Simulation summary

isolated Se⁰–Hf⁰ atom pair, lowest electronic state found, head-on collision, by centre-of-mass energy | scalar-relativistic MP2 (remark: not checked against measurements; lacks spin-orbit coupling, which matters here; less sure, as one determinant describes the pair poorly) | minimum approach distance at an energy of 100 eV 1.145 angstrom
clean Ru(0001), (tert-butylimido)tris(dimethylamido)tantalum adsorbed on a full inhibitor layer of aniline (bound by aniline → C6H6N* + ½ H2; 1.9 per nm²), less one molecule per cell,, 1.57 nm² cell | transition-state theory on r2SCAN+rVV10 (remark: not checked against measurements; with estimated vibrations) | Ea(molecular desorption, 250 °C) in the Arrhenius rate law 3.16 eV | log10 of the pre-exponential for desorption of the adsorbed molecule without reaction, in s⁻¹, at 250 °C 23.6 | base-10 logarithm of the rate constant for desorption of the intact molecule in s⁻¹ at 150 °C -14.0 | base-10 logarithm of the rate constant for desorption of the intact molecule in s⁻¹ at 250 °C -6.8 | base-10 logarithm of the rate constant for desorption of the intact molecule in s⁻¹ at 350 °C -1.9
loss of one Cl atom from adsorbed SiBr3Cl to the surface, forming SiBr3* and Cl*, on Si-terminated NbSi2(10-12) | optB88-vdW//rev-vdW-DF2 (remark: not checked against measurements) | reaction energy relative to isolated adsorbed species, without coadsorbate interactions -1.26 eV
InGaZnO4 (amorphous, low density, 5.24 g/cm³), O atom (bonded to 2 Ga and 1 Zn; 3.34 Å from the defect) at interstitial H (charge +1; as a hydroxyl; nearest metals In at 2.4 Å, In at 2.6 Å, Ga at 2.9 Å, Ga at 3.0 Å and Zn at 3.2 Å) | HSE06 on r2SCAN geometries (remark: such values missed their lab check; a learned potential made the glass) | ¹⁷O C_Q -4.98 MHz
the aqueous conversion of [GaCl2(OH)(H2O)2] (trigonal bipyramidal, singlet) to [GaCl2(OH)(H2O)3] (octahedral, singlet), balanced by liquid water | LC-ωPBE-D3(BJ)/SMD//B3LYP-D4 with no outer waters (remark: not checked against measurements) | standard-state Gibbs free energy change (25 °C) 24.1 kJ mol⁻¹
AlN(0001) with 75% NH2 and 25% NH3 on the top-layer Al sites, O atom (bonded to Mo; accepting an H bond from N; one of 2 alike) of intact adsorbed MoO2Cl2, coverage 1.00 per nm² | HSE06 ΔSCF on r2SCAN+rVV10 geometries (remark: not checked against measurements; the slab has an unscreened polarization field; less sure, as electrons probably drifted into a level that the hole pulls down) | O 1s XPS chemical shift referenced to the O atom bonded to Mo in the free MoO2Cl2 molecule -3.09 eV
NiO(CH2CHCH2)* → Ni(CH2CHCH2)* + O* on Ni(111) | RPBE//rev-vdW-DF2 (remark: the saddle has no imaginary mode on a rigid slab) | activation barrier relative to the adsorbed reactant 0.41 eV
Si-N cleavage reaction in the SiN_x wet etch by aqueous H3PO4 (model cluster Si(NH2)3-NH2), 3 further explicit waters, etchant at 1 mol/L, associative path | DLPNO-CCSD(T)/CBS//B3LYP-D4 plus ωB97M-V/SMD solvation (remark: this method missed its lab check) | Gibbs free energy of TS3 (Si-O bond formation) relative to the separated reactants at 25 °C -33.3 kJ mol⁻¹ | free energy of the adduct INT4 relative to the isolated reactants at 25 °C -72.2 kJ mol⁻¹ | G_rel of the 4th TS (Si–N bond-breaking step, 25 °C, separated reactants as reference) -38.0 kJ mol⁻¹ | Gibbs free energy of the product complex relative to the separated reactants at 25 °C -72.4 kJ mol⁻¹
C15b AuBe5, r2SCAN structure | r2SCAN+SOC | ρ₀λ product (constant mean free path approximation) 13.5 ×10⁻¹⁶ Ω m²
F on O's site in amorphous In-Ga-Zn oxide (In:Ga:Zn = 5:1:3), at an O site originally bonded to Zn at 1.91 Å, Zn at 1.98 Å, In at 2.16 Å, In at 2.23 Å, Fermi level at the conduction band minimum, against ½F2 and ½O2 | HSE06 (relaxed in HSE06) (remark: a learned potential made the glass; not checked against measurements; one site in one model) | defect formation energy E^f[X^q] for q = +1 -0.57 eV | defect formation energy E^f[X^q] for q = -1 2.52 eV
Lu surface vacancy on CrB-structured LuSi(010) with Lu termination, ideal cut, lowest-energy termination | PBEsol + transition-state theory with r2SCAN vibrations (remark: the same calculation in r2SCAN missed its lab check on pure metals' adatoms; uses lower magnetic states in which it wasn't relaxed; this ideal face wouldn't be stable in equilibrium) | log10 of the defect diffusion coefficient along [001] in cm²/s at 300 °C -27.2 | log10 of the surface mass-transport diffusivity δD (cm³/s) at 100 °C along [001], stoichiometric crystal -56.3 | log10 of the surface mass-transport diffusivity δD (cm³/s) at 300 °C along [001], stoichiometric crystal -39.9 | log10 of the surface mass-transport diffusivity δD (cm³/s) at 400 °C along [001], stoichiometric crystal -35.3
an extra F atom in amorphous WSi2, mean over cells, without zero-point energy | r²SCAN (remark: not checked against measurements; a cell of the glass isn't fully settled; a most stable site has a host atom moved to another place, and a lower one may have been missed; an unconverged hop may be higher; for H in metallic glasses such barriers are mostly above the measured ones; a learned potential made the glass) | Ea,diff 2.30 eV
gaseous Mo(CO)(CNMe)⁻, doublet, anion of: carbonyl(methyl isocyanide)molybdenum | PBE0-D3(BJ)//ωB97X-D3(BJ) | relative electronic energy of the quartet state (doublet = 0) 0.29 eV
TiNF on the N/Ti-terminated (100) surface of TiN | r2SCAN+rVV10//rev-vdW-DF2 (remark: the same calculation in rev-vdW-DF2 missed its lab check) | formation energy referenced to solid Ti and gas-phase HF, NH3 and H2 -1.82 eV
a 2-atom Mo cluster on bare β-Mo2N(001), lowest form found, unreacted with the surface | GGA-PBEsol (remark: the same calculation in r2SCAN+rVV10 missed its lab check; rests on an intact structure that is metastable against reacting with the surface) | average adatom–adatom binding energy per atom of the cluster, isolated-adatom reference (positive = attractive) 0.29 eV | ΔE for detaching one adatom to infinite separation on the surface 0.59 eV | ΔE per atom relative to bulk metal 1.96 eV | Eb = (E_slab + n E_atom − E_cluster/slab)/n 5.16 eV
Cu_n cluster (n = 6) on a clean wurtzite ZnO(10-10) slab, lowest flat-lying form | r2SCAN+rVV10 | minimum Cu–Cu distance within the cluster 2.33 angstrom | distance to the nearest surface O atom 1.91 angstrom | cluster net charge from Bader analysis 0.64 e | cluster net spin magnetic moment from Hirshfeld analysis 0.0 Bohr magnetons | metal–support adhesion energy of the whole cluster, with the free cluster held in its adsorbed shape (positive if bound) 6.46 eV
CH3CH(CH3)NCHCHNC(CH)CH3 on the Al/Ni-terminated (110) surface of NiAl | rev-vdW-DF2 | Bader charge on the adsorbate (net) -1.96 e | Δφ on adsorption at 1.64 nm² per adsorbate -0.75 eV | highest-frequency harmonic mode of the adsorbate 3035 cm⁻¹
AsH3 on the 2×1 reconstructed Ge(100) surface terminated by one H per dimer atom, coverage 0.78 per nm², intact | HSE06-D3//r2SCAN+rVV10 (remark: not checked against measurements) | adsorption energy E_ads (negative = exothermic) -0.33 eV
amorphous indium gallium oxide with an atomic In:Ga ratio of 3:1, O atom (bonded to 3 In; to 3 In and 1 Ga without the defect; 3.00 Å from the defect) at interstitial H (charge -1; as a hydroxyl; nearest metals In at 2.6 Å, In at 2.6 Å, In at 2.6 Å, In at 2.8 Å and In at 3.1 Å) | r²SCAN (remark: such values missed their lab check; a learned potential made the glass; it may ionize in a larger cell; metals trap two of the electrons, and in HSE06 such forms are almost never as stable as charge +1; includes a lasting rearrangement of the glass) | ¹⁷O C_Q 3.21 MHz | quadrupolar asymmetry 0.48
gaseous acetylacetone (enol) (Hacac), C atom (bonded to H and 2 C), isolated molecule | r2SCAN on r2SCAN+rVV10 geometries | ground-state Bader charge of C 0.04 e | net Bader charge of the core-ionized carbon atom, core-hole charge included -1.29 e
wurtzite GaN co-doped with Mg (16.7% of cation sites) and Ta (8.33% of cation sites), stress-free, one quasi-random Ga36Mg8Ta4N48 cell | r2SCAN+rVV10 (remark: this method missed its lab check) | ordinary component of the high-frequency dielectric tensor, E ⊥ c 5.49 | electronic contribution-only relative permittivity ε∞,33, 3 ∥ c 5.65
the gas-phase dissociative ionization e⁻ + IrH(CO) → IrH + CO⁺ + 2 e⁻ | ωB97M-V//ωB97X-D3(BJ) (remark: not checked against measurements; includes a large, rough spin-orbit shift) | thermochemical threshold at 0 K 16.30 eV
second intermediate in the aqueous cleavage of the Si-O bond of SiF3-OSiH3 (a cluster model of SiO2) by water (helped by H3PO4), 3 further explicit waters, etchant at 1 mol/L, associative path; at this point: adduct | B3LYP-D4/C-PCM | r(Si–O_leaving) 1.686 angstrom
amorphous Al2O3 with 7.2 OH/nm², reaction [C2H5O]* + Mo(CO)6 → [C2H5O]Mo(CO)5* + CO at a full inhibitor layer of ethanol (bound by EtOH + OH* → C2H5O* + H2O; 5.4 per nm²), less one molecule per cell,, 1.11 nm² cell, gas at 10 Pa | transition-state theory on optB88-vdW//r2SCAN+rVV10 (remark: not checked against measurements; one patch of a glass that a learned potential made; the slab has a lower form; with estimated vibrations) | Arrhenius activation energy for reaction from the adsorbed state (250 °C) 1.82 eV | decadic logarithm of the rate coefficient in s⁻¹ for reaction out of the adsorbed state at 250 °C -4.5 | log10(k_−1/s⁻¹) for the reverse step at 250 °C 7.5 | log10 γ (γ = reaction probability per collision) at 250 °C -13.7